Computed values

P4/mmm TiAl(110)/P4$_{2}$/mnm MgSb$_{2}$O$_{6}$(100) stack by r2SCAN+rVV10 => smallest cross-interface atomic separation 1.82 Å, interface dipole barrier -2.03 eV
Fm$\bar{3}$m Ni(111)/Fd$\bar{3}$m C(111) stack by r2SCAN+rVV10 => smallest cross-interface atomic separation 1.93 Å
Fm$\bar{3}$m Pt(100)/P4$_{2}$/nmc HfO$_{2}$(001) stack, fit 2 by r2SCAN+rVV10 => smallest cross-interface atomic separation 2.02 Å, interface dipole barrier 0.430 eV
I4/mcm TiSb2(101) on P21/c ZrO2(110), fit 2 by r2SCAN+rVV10 => smallest cross-interface atomic separation 1.96 Å, interface dipole barrier 1.63 eV
Pm$\bar{3}$m FeCo(110)/Pn$\bar{3}$m SiC$_{2}$N$_{4}$(110) stack by r2SCAN+rVV10 => smallest cross-interface atomic separation 2.02 Å, interface dipole barrier 0.510 eV
P$\bar{3}$m1 Ag$_{2}$F(10$\bar{1}$0)/Fddd SrN$_{6}$(001) stack by r2SCAN+rVV10 => smallest cross-interface atomic separation 2.35 Å, interface dipole barrier -0.958 eV
Fm$\bar{3}$m TiN(100)/P4$_{1}$2$_{1}$2 SiO$_{2}$(001) stack by r2SCAN+rVV10 => smallest cross-interface atomic separation 1.82 Å
Fm-3m LaBi(100) on P-3m1 BaMg2Sb2(10-11) by r2SCAN+rVV10 => smallest cross-interface atomic separation 2.91 Å, interface dipole barrier 0.333 eV
P-3m1 Ag2F(10-10) on I41/amd ZrSiO4(110) by r2SCAN+rVV10 => smallest cross-interface atomic separation 2.05 Å, interface dipole barrier -0.866 eV
Fm$\bar{3}$m YSb(100)/F$\bar{4}$3m BAs(110) stack by r2SCAN+rVV10 => smallest cross-interface atomic separation 2.51 Å, interface dipole barrier -0.987 eV
I4/mmm Gd$_{2}$BiO$_{2}$(001)/R$\bar{3}$m NaTmS$_{2}$(10$\bar{1}$4) stack by r2SCAN+rVV10 => smallest cross-interface atomic separation 2.82 Å, interface dipole barrier 1.09 eV
Fm$\bar{3}$m Au(111)/R$\bar{3}$m NaYS$_{2}$(0001) stack by r2SCAN+rVV10 => smallest cross-interface atomic separation 2.90 Å, interface dipole barrier 1.96 eV
Im$\bar{3}$m Ta(111)/Fd$\bar{3}$m Ge(111) stack, fit 2 by r2SCAN+rVV10 => smallest cross-interface atomic separation 2.51 Å, interface dipole barrier -0.919 eV
Pm$\bar{3}$m YB$_{6}$(111)/Pm$\bar{3}$m BaZrO$_{3}$(100) stack by r2SCAN+rVV10 => smallest cross-interface atomic separation 2.18 Å, interface dipole barrier 1.29 eV
Fm$\bar{3}$m Rh(111)/P6$_{3}$mc BeO(0001)A stack by r2SCAN+rVV10 => smallest cross-interface atomic separation 2.33 Å, interface dipole barrier 1.84 eV
C2/m TiO(001)/P6$_{3}$mc GaN(11$\bar{2}$0) stack by r2SCAN+rVV10 => smallest cross-interface atomic separation 1.90 Å, interface dipole barrier -1.05 eV